Computed values

P on Ge's site with added H near the interface of pseudomorphic Si0.5Ge0.5 on Si(001), Si0.5Ge0.5 side of interface 1, d = 3.5 Å; r2SCAN meta-GGA (remark: one site in one model; the passivant doesn't stay bonded at the defect; not checked against measurements); binding energy with respect to free atomic hydrogen (positive if favorable) for a Fermi level at the Si0.5Ge0.5 valence band edge 1.21 eV; binding energy relative to an isolated H atom with the Fermi level at midgap of Si0.5Ge0.5 (positive = bound) 1.42 eV; energy released on binding a free H atom with the Fermi level at the bottom of the Si0.5Ge0.5 conduction band 1.63 eV
Zn on In's site with added H near the interface of amorphous HfO2 on amorphous In2O3, 3.1 Å into the amorphous In2O3 from interface 1; HSE06 hybrid DFT (remark: one site in one model; includes a wider rearrangement of the stack; not checked against measurements); binding energy Eb referenced to an isolated H atom, positive for a bound state, with the defect charge unchanged at +2 5.56 eV; Eb(H) at EF = EV of a-In2O3 (vs. free H atom, Eb > 0 means bound) 5.56 eV; E_bind of H (isolated-atom reference, positive = stable against loss of the atom), EF at mid-gap of amorphous In2O3 5.11 eV
near-interface H-decorated B_C defect in the polar-face SiO2/4H-SiC stack, 6.4 Å from the SiO2/4H-SiC(0001) Si-face interface (interface 1), on the 4H-SiC side; r2SCAN meta-GGA (remark: one site in one model; not checked against measurements); binding energy Eb referenced to an isolated H atom, positive for a bound state, with the defect charge unchanged at 0 2.56 eV; binding energy Eb referenced to an isolated H atom, positive for a bound state, with the defect charge unchanged at -1 -0.08 eV; energy released on capture of an isolated hydrogen atom from vacuum (EF − EV = 0 in 4H-SiC) 2.56 eV; BE w.r.t. free H atom (positive = bound, midgap EF in 4H-SiC) 1.65 eV
C_O-H complex near the a-Al2O3/a-InGaZnO4 interface, 2.8 angstroms inside the InGaZnO4 (amorphous) from interface 1; HSE06 hybrid DFT (remark: one site in one model; includes a wider rearrangement of the stack; an unsure charge correction; the passivant doesn't stay bonded at the defect; its depth differs with its charge; not checked against measurements); Eb(H) at EF = EV of a-InGaZnO4 (vs. free H atom, Eb > 0 means bound) 5.22 eV; E_bind of H (isolated-atom reference, positive = stable against loss of the atom), EF at mid-gap of amorphous InGaZnO4 3.91 eV; dissociation energy for release of a free H atom, EF = E_CBM of a-InGaZnO4 2.59 eV
C_O-H complex near the a-HfO2/a-InGaZnO4 interface, 0.9 angstroms inside the InGaZnO4 (amorphous) from interface 1; r2SCAN meta-GGA (remark: one site in one model; includes a wider rearrangement of the stack; its depth differs with its charge; the passivant doesn't stay bonded at the defect; not checked against measurements); Eb(H) at EF = EV of a-InGaZnO4 (vs. free H atom, Eb > 0 means bound) 4.35 eV
N on Si's site with added H near the interface of SiO2 on Si(001) (model 3), 0.8 Å into the amorphous SiO2 from interface 1; HSE06 hybrid DFT (remark: one site in one model; includes a wider rearrangement of the stack; its rebonding leaves an atom further out short of a bond; the passivant doesn't stay bonded at the defect; its depth differs with its charge; not checked against measurements); binding energy Eb referenced to an isolated H atom, positive for a bound state, with the defect charge unchanged at +1 1.09 eV
oxygen-vacancy–hydrogen complex near the interface of o-Hf0.5Zr0.5O2(100) grown on a-SiO2, 1.9 angstroms inside the SiO2 (amorphous) from interface 1; HSE06 hybrid DFT (remark: one site in one model; the defect moves or rebonds away from this site; a nearby site is lower; a lower state of another sort isn't counted; the passivant doesn't stay bonded at the defect; not checked against measurements); binding energy (positive if bound) relative to a free H atom (Fermi level at the VBM of orthorhombic Hf0.5Zr0.5O2) 4.84 eV
N_O-H complex near the a-HfO2/a-InGa3Zn2O8 interface, 0.6 angstroms inside the InGa3Zn2O8 (amorphous) from interface 1; r2SCAN meta-GGA (remark: one site in one model; not checked against measurements); binding energy Eb referenced to an isolated H atom, positive for a bound state, with the defect charge unchanged at 0 4.57 eV
added H atom at a regular Ge-Ge bond near the GeO2/Ge(001) interface, at a depth of 1.1 Å in the Ge from interface 1; HSE06 hybrid DFT (remark: one site in one model; the passivant doesn't stay bonded at the defect; the defect moves or rebonds away from this site; includes a wider rearrangement of the stack; not checked against measurements); binding energy Eb referenced to an isolated H atom, positive for a bound state, with the defect charge unchanged at 0 1.99 eV; energy required to remove H as a free atom with EF at the center of the Ge bandgap 2.25 eV; energy gained on binding a free hydrogen atom when the Fermi level lies at the conduction band minimum of germanium 2.58 eV
V_O with added H near the a-HfO2/a-SiO2 interface, 2.0 angstroms inside the HfO2 (amorphous) from interface 1; HISS (remark: one site in one model; not checked against measurements); binding energy Eb referenced to an isolated H atom, positive for a bound state, with the defect charge unchanged at 0 2.41 eV
C_O-H complex near the a-SiO2/a-InGaZnO4 interface, 4.0 angstroms inside the InGaZnO4 (amorphous) from interface 1; HISS (remark: one site in one model; includes a wider rearrangement of the stack; an unsure charge correction; the passivant doesn't stay bonded at the defect; its depth differs with its charge; not checked against measurements); binding energy Eb referenced to an isolated H atom, positive for a bound state, with the defect charge unchanged at +6 1.19 eV; binding energy Eb referenced to an isolated H atom, positive for a bound state, with the defect charge unchanged at +5 5.62 eV; dissociation energy for release of a free H atom, EF = E_CBM of a-InGaZnO4 2.82 eV
Si vacancy containing added H near the interface of Si3N4 with the (001) face of Si, at a depth of 1.2 Å in the Si from interface 1; HISS (remark: one site in one model; includes a wider rearrangement of the stack; its rebonding leaves an atom further out short of a bond; not checked against measurements); binding energy relative to an isolated H atom with the Fermi level at the Si valence band maximum (positive = bound) 3.44 eV
dangling bond on twofold Hf-coordinated O with H added near the interface between amorphous HfO2 and a MoS2 monolayer, 1.2 angstroms inside the HfO2 (amorphous) from interface 1; HSE06+D3(BJ) (remark: one site in one model; a lower structure may be missing; not checked against measurements); binding energy Eb referenced to an isolated H atom, positive for a bound state, with the defect charge unchanged at 0 5.14 eV; energy released on binding a free H atom, Fermi level at the valence band maximum of monolayer MoS2 5.14 eV; binding energy (positive if bound) relative to a free H atom, Fermi level at mid-gap of monolayer MoS2 4.52 eV; binding energy of H relative to the free atom (positive = bound), Fermi energy at the conduction band edge of monolayer MoS2 3.46 eV
an O vacancy with added H near the interface of SiO2 on Si0.75Ge0.25(110) strained to Si, 0.3 Å into the amorphous SiO2 from interface 1; HSE06 hybrid DFT (remark: one site in one model; includes a wider rearrangement of the stack; not checked against measurements); binding energy Eb referenced to an isolated H atom, positive for a bound state, with the defect charge unchanged at -1 3.29 eV
B on Si's site with added H near the interface of pseudomorphic Si0.75Ge0.25 on Si(001), at a depth of 0.7 Å in the Si from interface 1; r2SCAN meta-GGA (remark: one site in one model; not checked against measurements); binding energy with respect to free atomic hydrogen (positive if favorable) for a Fermi level at the Si0.75Ge0.25 valence band edge 1.89 eV; binding energy relative to an isolated H atom with the Fermi level at midgap of Si0.75Ge0.25 (positive = bound) 1.60 eV; energy released on binding a free H atom with the Fermi level at the bottom of the Si0.75Ge0.25 conduction band 1.32 eV
an As vacancy with added H near the interface of Al2O3 on cation-terminated In0.5Ga0.5As(001), 2.0 Å into the In0.5Ga0.5As from interface 1, the upper cation-terminated (001) face of In0.5Ga0.5As against Al2O3; HSE06 hybrid DFT (remark: one site in one model; includes a wider rearrangement of the stack; not checked against measurements); binding energy Eb referenced to an isolated H atom, positive for a bound state, with the defect charge unchanged at 0 2.52 eV; binding energy relative to an isolated H atom with the Fermi level at midgap of In0.5Ga0.5As (positive = bound) 2.07 eV; energy released on binding a free H atom with the Fermi level at the bottom of the In0.5Ga0.5As conduction band 2.33 eV